Computed values

c-indium oxide, point defect N_O, charge +2, spin 1/2, about C1 symmetry, nucleus: In with 5 O at 2.09 to 2.21 Å and 1 N at 2.32 Å, 2.32 Å from the atom with the most spin by r2SCAN on HSE06 geometries (remark: the isotropic part lacks core polarization) => ¹¹⁵In isotropic hyperfine constant -217 MHz, anisotropic ¹¹⁵In hyperfine interaction constant b (A∥ = a + 2b) 11.8 MHz